{"compound": "CuScSe2", "space_group": "P-3m1, #164", "method": "r2SCAN meta-GGA", "remark": "without LO-TO splitting", "top zone-centre optical mode [cm⁻¹]": 277}
{"compound": "Nb8Ga", "space_group": "Fmmm", "method": "r2SCAN meta-GGA", "calculated band gap [eV]": 0.0}
{"compound": "V3Ti", "space_group": "Fm-3m, #225", "method": "r2SCAN meta-GGA", "length of lattice vector a [Å]": 6.091, "density [g/cc]": 5.900, "⟨d_NN⟩ [Å]": 2.637}
{"compound": "Pt5Mn", "space_group": "Cmmm, #65", "method": "r2SCAN meta-GGA", "length of lattice vector a [Å]": 3.903, "lattice parameter b [Å]": 11.85, "c [Å]": 3.917, "density [g/cc]": 18.89, "⟨d_NN⟩ [Å]": 2.740, "minimum first-shell coordination distance d_min of Mn [Å]": 2.726}
{"compound": "NbGaO4", "space_group": "I-4, #82", "system": "uniaxial [110] strain of -1%", "method": "HSE06 hybrid DFT", "calculated minimum direct band gap [eV]": 6.558}
{"compound": "Rb2TlKH4", "space_group": "Cmmm", "method": "BEEF-vdW", "transverse wave speed c_T in a polycrystalline solid [km/s]": 1.689, "θ_D from elastic constants [K]": 188.1}
{"compound": "Mg2GeO4", "space_group": "Fd-3m", "system": "+1.5% uniaxial strain along [001]", "method": "HSE06 hybrid DFT", "calculated band gap [eV]": 5.2, "measured": "Mg2GeO4 (spinel, Fd-3m): optical gap 5.1 eV (film, spectroscopic ellipsometry)"}
{"compound": "PbZrO4", "space_group": "I-4m2, #119", "method": "PET-OMat-S+D3(BJ) (machine-learned potential)", "bulk elastic modulus [GPa]": 145}
{"compound": "ordered Hg0.5Zn0.5Te", "space_group": "I-42d, #122", "system": "at p = 4.5 GPa", "method": "HSE06 hybrid DFT", "calculated minimum direct band gap [eV]": 1.284}
{"compound": "InPt2Sc", "space_group": "I-4m2, #119", "method": "DFT (PBEsol)", "volume [A^3/atom]": 17}
{"compound": "Ga2InBaGe", "space_group": "Imm2, #44", "method": "HSE06 hybrid DFT", "volume [A^3/atom]": 25}
{"compound": "Mo5Lu", "space_group": "P4/mmm, #123", "system": "uniaxial [100] strain of -0.5%", "method": "HSE06 hybrid DFT", "remark": "without LO-TO splitting", "top zone-centre optical mode [cm⁻¹]": 279}
{"compound": "TiAu2F6", "space_group": "P-31m, #162", "method": "PET-MAD-S 1.6+D3(BJ) (machine-learned potential)", "volume [A^3/atom]": 13}
{"compound": "AlLaCO", "space_group": "P63mc, #186", "method": "r2SCAN meta-GGA", "ΔH_f [eV atom⁻¹]": -1.6}
{"compound": "AlGaIn2N4", "space_group": "P3m1, #156", "method": "HSE06 hybrid DFT", "calculated minimum direct band gap [eV]": 1.549}
{"compound": "Cs3RbPd2Te4", "space_group": "C2", "system": "at 4 GPa", "method": "r2SCAN meta-GGA", "lowest optical phonon frequency at Γ (imaginary shown as negative) [cm⁻¹]": 29.64}
{"compound": "LaLi4In", "space_group": "Cmmm", "method": "DFT (PBEsol)", "density of states within about 0.2 eV of the Fermi energy [states/eV per atom]": 0.621, "Hill-averaged shear modulus G_H [GPa]": 16.39, "VRH Young's modulus [GPa]": 41.35, "polarization-averaged intraband plasma energy [eV]": 3.572, "directionally averaged resistivity–mean free path product [10⁻¹⁶ Ω m²]": 17.20, "isotropic Poisson ratio (VRH)": 0.262}
{"compound": "AuIn2Ni3", "space_group": "P6/mmm, #191", "method": "r2SCAN+SOC", "density of states within about 0.2 eV of the Fermi energy [states/eV per atom]": 0.784}
{"compound": "VPtAl2", "space_group": "P4/mmm", "method": "DFT (PBEsol)", "room-temperature resistivity [uOhm cm]": 16}
{"compound": "Ag4Au4Ca2SrBa", "space_group": "C2/m, #12", "method": "PET-OMat-S (machine-learned potential)", "bulk elastic modulus [GPa]": 45}
{"compound": "Ru2Al3", "space_group": "P-3m1", "method": "MACE-MPA-0 (machine-learned potential)", "lowest optical phonon frequency at Γ (imaginary shown as negative) [cm⁻¹]": 111.9}
{"compound": "GaIn4P2Sb3", "space_group": "R3m, #160", "system": "ε_biax = +0.8% in the (0001) plane", "method": "r2SCAN meta-GGA", "E_strained − E_unstrained [meV/atom]": 1.313, "average in-plane stress (tensile positive) [GPa]": 0.865}
{"compound": "Au2RuAg", "space_group": "I-4m2, #119", "method": "PBEsol+DMFT", "largest screened d-shell local moment in the paramagnetic phase [μB]": 1.150, "maximum instantaneous local moment of a d shell [μB]": 1.835, "quasiparticle mass renormalization": 2.124}
{"compound": "SnCoAg2", "space_group": "P63/mmc, #194", "method": "DFT (PBEsol)", "ΔH_f [eV atom⁻¹]": 0.2}
{"compound": "Ga4In2NP4As", "space_group": "P1, #1", "method": "r2SCAN meta-GGA", "volume [A^3/atom]": 21}
{"compound": "Y4Te3SeS3", "space_group": "C2", "method": "r2SCAN+SOC", "ΔH_f [eV atom⁻¹]": -2.0}
{"compound": "In4P2AsSb", "space_group": "P3m1, #156", "system": "ε_biax = -2% in the (0001) plane", "method": "GFN1-xTB (tight binding)", "volume [A^3/atom]": 28}
{"compound": "Cd2Cs2BrCl5", "space_group": "Cm, #8", "method": "r2SCAN+rVV10", "ΔH_f [eV atom⁻¹]": -1.8}
{"compound": "Ni5CoPtMn", "space_group": "P4/mmm, #123", "method": "SevenNet-0 (machine-learned potential)", "bulk elastic modulus [GPa]": 207}
{"compound": "ordered AlP0.5Sb0.5", "space_group": "Pmc21, #26", "system": "ε_biax = -1% in the (001) plane", "method": "PBE0", "calculated minimum direct band gap [eV]": 2.125}
{"compound": "Ba2InO3F", "space_group": "P4/nmm", "system": "-1% biaxial strain in the (001) plane", "method": "r2SCAN meta-GGA", "length of lattice vector a [Å]": 4.136, "c [Å]": 14.06, "density [g/cc]": 6.303, "⟨d_NN⟩ [Å]": 2.342, "minimum first-shell coordination distance d_min of F [Å]": 2.711, "maximum first-shell bond length around fluorine [Å]": 3.137}
{"compound": "Sc3LaS4", "space_group": "Pm-3m, #221", "method": "HSE06 hybrid DFT", "volume [A^3/atom]": 20}